{"compound": "wurtzite-derived Mg2SbN3", "space_group": "Cmc21, #36", "method": "G0W0 with spin-orbit coupling", "calculated E_g [eV]": 3.1}
{"compound": "HfNb2C", "space_group": "Cmmm", "method": "DFT (r2SCAN)", "calculated E_g [eV]": 0.0}
{"compound": "In2(CN2)3", "space_group": "R-3c", "method": "DD-RSH-CAM with spin-orbit coupling", "calculated E_g [eV]": 4.7}
{"compound": "Ag5Cr2F12", "space_group": "C2/m, #12", "method": "hybrid DFT (HSE06)", "calculated E_g [eV]": 1.9}